Simulation summary

1. Ba2Ga3Si (Fmmm), Al substituting for Si, 1 in 4: r2SCAN+SOC (remark: doubtful: it includes the strain energy of another functional's geometry) energy of substitution 0.50 eV
2. LiAgAl2Se4 (I-42m), Hg substituting for Ag, 1 in 5: r2SCAN (remark: doubtful: a missing or small moment may come from starting with too little spin, or none) energy of substitution 1.49 eV
3. Zn2CoMn (P4mm, #99), point defect Li_Zn (next to 4 Co and 8 Zn), site fraction 1/16: PBEsol (remark: doubtful: it relaxed to a cell whose proportions differ from the given one's by over 8%) energy of substitution 0.01 eV
4. SrNiGe3 (I4mm), Co substituting for Ni, 1 in 5: r2SCAN-L (remark: doubtful: it includes the strain energy of another functional's geometry) energy of substitution 0.36 eV
5. L12 Pd3Fe (Pm-3m, #221), point defect Bi_Fe, site fraction 1/8: r2SCAN (remark: doubtful) energy of substitution -0.07 eV
6. Ga4Pt2RhBa (R-3m, #166), point defect Cu_Rh, site fraction 1/4: r2SCAN+SOC energy of substitution 1.06 eV
7. Al4Ga3CuCa2 (C222, #21), point defect In_Ga (5-fold site), site fraction 1/9: r2SCAN energy of substitution 0.56 eV
8. Sn6AuNi (C2/m, #12), point defect Pb_Sn (site 3 of 4), site fraction 1/24: PBEsol energy of substitution 0.32 eV
9. LaY3O6 (R3), Hf substituting for La, 1 in 4: r2SCAN+D3(BJ) (remark: doubtful: it includes the strain energy of another functional's geometry) energy of substitution 2.07 eV
10. Sc2TiZnN (P2/m), Al substituting for Zn, 1 in 6: PBEsol energy of substitution -0.56 eV
11. CaNb2Ru3 (P4/mmm), Mo substituting for Nb, 1 in 8: HSE06 energy of substitution 1.80 eV
12. Cu7Pd (Fm-3m, #225), point defect Ag_Pd, site fraction 1/4: r2SCAN energy of substitution 0.95 eV
13. Hf2Ti3C2N3 (R-3m, #166), point defect Sn_Hf, site fraction 1/8: PBEsol energy of substitution 6.08 eV
14. PdNb2 (P4/nmm, #129), point defect Cu_Pd, site fraction 1/8: r2SCAN energy of substitution 0.75 eV
15. Ga2AsSb (Pmn21), Ge substituting for Ga (site 3 of 4), 1 in 16: vdW-DF2 (remark: doubtful: it includes the strain energy of another functional's geometry) energy of substitution 0.72 eV
16. ZnCaBaSe3 (Cmcm, #63), point defect La_Ba, site fraction 1/6: r2SCAN+SOC (remark: doubtful: it includes the strain energy of another functional's geometry) energy of substitution 1.28 eV
17. Al3Cu2 (P-3m1, #164), point defect Cd_Cu, site fraction 1/12: PET-OMat-S (machine-learned potential) energy of substitution 1.88 eV
18. Sc4As3S (Cmmm, #65), point defect In_Sc (next to 4 As and 2 S), site fraction 1/16: PBEsol energy of substitution 3.81 eV
19. β-gallium sesquiselenide, point defect Ca_Ga (site 2 of 2), site fraction 1/20: r2SCAN energy of substitution -1.15 eV
20. Al2LaBaO6 (Fm-3m, #225), point defect Sc_La, site fraction 1/4: PBEsol energy of substitution 1.86 eV
21. rhombohedral trinickel carbide, point defect N_C, site fraction 1/8: AM05 (remark: doubtful: it includes the strain energy of another functional's geometry) energy of substitution -0.43 eV
22. Mo4WNb3 (P4/mmm, #123), point defect Bi_W, site fraction 1/4: r2SCAN+SOC (remark: doubtful: it includes the strain energy of another functional's geometry) energy of substitution 3.10 eV
23. AgBiTe2 (R-3m), Sb substituting for Te, 1 in 14: HSE06 (remark: doubtful: it includes the strain energy of another functional's geometry) energy of substitution 0.97 eV
24. B20 GaPd, point defect Sn_Ga, site fraction 1/16: HSE06 energy of substitution 0.34 eV